DFT results

According to RPBE, substitutional In on the Si site (InSi) in tetragonal MoSi2 (remark: not checked against measurements) has a lowest principal value of the elastic dipole (positive if it expands the crystal) of 9.2 eV, a middle principal value of the elastic dipole (positive if it expands the crystal) of 9.2 eV and a highest principal value of the elastic dipole (positive if it expands the crystal) of 18.4 eV.
At the r2SCAN+rVV10//rev-vdW-DF2 level, CH2CHCH(ads) → CHCHCH(ads) + H(ads) on HfN(100) with mixed Hf/N termination (remark: the same calculation in rev-vdW-DF2 missed its lab check; the program warned about an electronic state) shows an activation barrier from the adsorbed reactant of 0.90 eV.
At the r2SCAN-D4//ωB97X-D3(BJ) level, the gas-phase dissociative ionization e⁻ + GeMe2(OMe) → GeMe(OMe)⁺ + CH3 + 2 e⁻ (remark: not checked against measurements) shows a thermochemical threshold energy at 0 K of 9.58 eV.
At the PBEsol on HSE06 geometries level, a N interstitial (N(i)) in Hf1 O4 Zr1 in Pc (polar orthorhombic phase, Hf and Zr in alternate (001) planes, charge +2, spin 1/2, about C1 symmetry, nucleus: Hf with 7 O at 2.07 to 2.30 Å, 3.09 Å from the atom with the most spin) shows a net spin on the atom (in its Voronoi cell) of 0.013 electrons.
At the transition-state theory on optB88-vdW//r2SCAN+rVV10 level, the reaction Hf(NO3)4 → HfN4O12* (with its ring open) at a full inhibitor layer of (dimethylamino)trimethylsilane (bound by SiMe3(NMe2) → SiC5H14N* + ½ H2; 2.0 per nm²) on clean W(110) (10 Pa gas pressure, 1.48 nm² cell) (remark: not checked against measurements; an upper limit; other bonds change too; the adsorbed precursor is ionized, so this holds only at about one per cell; the inhibitors move aside, over an unknown barrier; with estimated vibrations) shows a log10 of the net rate per site in s⁻¹, ignoring competing reactions (150 °C) of 4.1, a log10 of the net rate per site in s⁻¹, ignoring competing reactions (250 °C) of 4.0 and a log10 of the net rate per site in s⁻¹, ignoring competing reactions (350 °C) of 4.0.
According to r2SCAN meta-GGA, the intrinsic stacking fault on (111) in In1 P1 in F-43m (normal strain of −3% across the plane (negative = compressive), σ_⊥ held at the resulting value and its work included, one per 46 Å in a periodic cell) (remark: not checked against measurements; a shift away from the gap comes only from the repetition) has a calculated band gap narrowing of -0.025 eV, a valence band edge relative to the perfect crystal's of -0.009 eV and a conduction band edge relative to the perfect crystal's of 0.016 eV.
According to r2SCAN with half a core hole, an O atom (neighbours In at 2.05 Å (which has 4 O), In at 2.07 Å (6 O), In at 2.10 Å (5 O); 2.6 Å from the defect) at an O vacancy (charge 0; the missing O was bonded to 1 In, 1 Ga and 1 Zn; nearest metals Ga at 1.5 Å, Zn at 1.6 Å, In at 2.1 Å, In at 3.2 Å and In at 3.4 Å) in amorphous In-Ga-Zn-O (In:Ga:Zn = 4:2:3) (spectrum broadened by 1 eV, photon energies calibrated using the experimental ZnO peak) (remark: not checked against measurements; a learned potential made the glass) has a peak cross-section of the O K-edge absorption (1st of 4 peaks) of 1.01 Mb, a peak cross-section of the O K-edge absorption (2nd of 4 peaks) of 0.62 Mb, a peak cross-section of the O K-edge absorption (3rd of 4 peaks) of 0.78 Mb and a peak cross-section of the O K-edge absorption (4th of 4 peaks) of 0.46 Mb.
At the HSE06 ΔSCF on r2SCAN+rVV10 geometries level, a surface O atom (bonded to 2 Al, and to O of the adsorbate; 3.3 Å below the adsorbate-free surface's top heavy atom) beside adsorbed atomic O on am-Al2O3 with a surface OH concentration of 7.2 per nm² (surface coverage 0.90 nm⁻²) (remark: one small patch, and a learned potential made the glass; the surface is metastable, as it has a lower form; at best metastable, as a reacted form is lower; a bond of the surface opens; less sure, as electrons probably drifted into a level that the hole pulls down) shows a core-level O 1s binding energy (from the vacuum level of the adsorbate-free surface, calibrated to one measured line) of 538.09 eV and a core-level O 1s binding-energy shift (relative to the substrate's own line) of 2.10 eV.
According to HSE06 on r2SCAN geometries, an O atom (bonded to 2 In and 2 Zn; 3.29 Å from the defect) at interstitial H (charge -1; as H on metal; nearest metals Zn at 1.7 Å, Zn at 1.7 Å, In at 2.7 Å, In at 3.0 Å and Zn at 3.0 Å) in a-InZnO (In:Zn = 1:5) (remark: such values missed their lab check; a learned potential made the glass; usually not the lowest form at this charge) has a quadrupole coupling C_Q of ¹⁷O of 2.44 MHz.
At the LAK on r2SCAN geometries level, an In atom (bonded to 4 O; to 5 O without the defect; 3.71 Å from the defect) at an O vacancy (charge +2; the missing O was bonded to 4 Zn; nearest metals Zn at 2.0 Å, Zn at 2.1 Å, Zn at 2.2 Å, Zn at 2.8 Å and Zn at 3.3 Å) in amorphous In-Ga-Zn-O (In:Ga:Zn = 1:1:4) (remark: such values missed their lab check, which had only other elements; a learned potential made the glass; the sign means little, as η is near 1) shows a quadrupole coupling C_Q of ¹¹⁵In of 222 MHz.
According to r2SCAN+rVV10//rev-vdW-DF2, splitting of chemisorbed CH3C(CH)N into adsorbed CH3C(C)N and a hydrogen adatom on Al-terminated Al3Ta(110) (remark: not checked against measurements) has a reaction energy (each species adsorbed separately) of 0.50 eV.
At the r2SCAN+rVV10 on r2SCAN geometries level, one impact of a neutral 50 eV Ar atom on Si(100)-(2×1) surface with all dimers doubly occupied by Cl (one per dimer atom) (incident along the normal, on a line that passes 1.91 Å from Si 1.2 Å below the top and 0.14 Å from Si 2.5 Å below the top, slab at 0 K, at the moment of the greatest force on the projectile) (remark: not checked against measurements; one trajectory, not a mean) shows a potential energy (relative to the slab at rest and the projectile far away) of 24.32 eV.
According to scalar-relativistic r2SCAN, a neutral Si atom interacting with a neutral Sc atom in vacuum (head-on impact, CM-frame energies, lowest electronic state obtained) (remark: not checked against measurements) has a distance of closest approach (at 1 eV) of 1.743 Å, a distance of closest approach (at 3 eV) of 1.640 Å, a distance of closest approach (at 10 eV) of 1.431 Å, a distance of closest approach (at 30 eV) of 1.196 Å, a distance of closest approach (at 100 eV) of 0.936 Å and a distance of closest approach (at 300 eV) of 0.668 Å.
According to r2SCAN+rVV10, Ce-doped m-HfO2 (P21/c), 6.25 cat% Ce (epitaxial constraint: polar phase (001), biaxial strain -1%, orientation of lowest energy for this phase, 1 SQS, Hf30Ce2O64) has a mean Born effective charge of Ce of 5.49 e, a mean Born effective charge of Hf of 5.18 e and a mean Born effective charge of O of -2.60 e.
According to r2SCAN meta-GGA, a free-standing 1.84 nm thick (111) film of Co1 Si2 in Fm-3m (18 atomic layers, Si termination top and bottom, bulk-truncated d_12(Si–Co) = 0.77 Å) (remark: this method missed its lab check on elements' work functions) has a work function of 5.22 eV.
According to r2SCAN meta-GGA, a Zn atom (neighbours O at 1.92, 1.94, 1.97 and 2.03 Å; nearest metal Zn at 2.89 Å; 2.39 Å from the defect) at interstitial H (charge +1; as a hydroxyl; nearest metals Zn at 2.4 Å, Zn at 2.6 Å, In at 2.7 Å, In at 2.9 Å and Zn at 3.0 Å) in amorphous In-Ga-Zn oxide (In:Ga:Zn = 5:1:6) (remark: not checked against measurements; a learned potential made the glass; without the cell's charged background, about 0.2 eV higher per unit of positive charge; with the core hole its sign may differ) has an initial-state Zn 1s binding-energy shift (relative to its element's mean in the defect-free film) of 0.11 eV and an initial-state Zn 1s binding-energy shift (relative to the same atom without the defect) of 0.47 eV.
At the r2SCAN+rVV10//rev-vdW-DF2 level, CH3CH(CH3)NCHCHNH on the mixed nickel/silicon-terminated NiSi (111) surface (remark: the same calculation in rev-vdW-DF2 missed its lab check; the surface itself rearranges) shows an adsorption energy (negative if bound) of -4.14 eV and a formation energy (against CH4(g), NH3(g) and H2(g)) of 3.24 eV.
According to LAK on r2SCAN geometries, an In atom (bonded to 5 O at 2.02 to 2.37 Å) in a-InGaZnO4 cooled at a rate of 270 × 10¹² K/s (sample 8, generated by quenching, no defect introduced) (remark: such values missed their lab check, which had only other elements; a learned potential made the glass) has a quadrupole coupling C_Q of ¹¹⁵In of -157 MHz.
According to rev-vdW-DF2, the band of the bend of GeH bonded to three Ge (2 modes per cell) at the reacting site before the step SiH3CH3(g) → SiH2CH3* + H* (at two bonded surface atoms (bare Ge and bare Ge)) on Ge(110) surface with all other sites capped by H (cell area 1.4 nm²) has a harmonic wavenumber (intensity-weighted mean) of 546 cm-1.
According to DFT (PBEsol), CaNiIn2 in Cmcm (r2SCAN structure, axes a < c < b) has a mean Fermi velocity of 6.16 ×10⁵ m/s.
According to HSE06 hybrid DFT, complex of P_S and an adjacent in-plane V_S in a free-standing 2H-phase MoS2 monolayer (remark: a lower bound, as the guest's own compounds aren't counted; not checked against measurements) has a formation energy when neutral (Mo-rich, with P from black P) of 1.94 eV and a formation energy when neutral (S-rich, with P from black P) of 4.86 eV.
According to rev-vdW-DF2//r2SCAN+rVV10, the reaction Ni(CH3CN)* + CH3CN(g) → Ni(CH3CN)2* at a top Ni atom (originally bonded to 5 Cl) on (10-14)-oriented NiCl2 surface (1.44 nm² surface cell) (remark: not checked against measurements; its electronic state is in doubt) has a reaction energy of the ligand's uptake of 0.16 eV.
According to LAK, a Pt vacancy in a stack of monoclinic HfO2(010) between Pt(111) electrodes (at interface 1 in the electrode's terminating plane, bound to 1 O + 9 Pt, defect density 9.4×10¹³ per cm²) (remark: one site in one model; run without spin; not checked against measurements) has a formation energy at the electrode's Fermi level (against fcc Pt) of 0.70 eV.
At the HSE06 ΔSCF on r2SCAN+rVV10 geometries level, a surface O atom (bonded to 3 Hf; 1.8 Å below the surface's top heavy atom; one of 3 alike) of fluorinated monoclinic HfO2(-111) surface (18.3 F/nm²) (remark: its lab check passed, but had no case like this; the surface is metastable, as it has a lower form) shows a core-level O 1s binding energy (from the vacuum level, calibrated to one measured line) of 538.52 eV and a core-level O 1s binding-energy shift (relative to the substrate's own line) of 0.57 eV.